DFT results

Crystal; Symmetry; Theory; Bulk modulus B [GPa]
SnMnO4; P21/c; MACE-MPA-0 (machine-learned potential); 158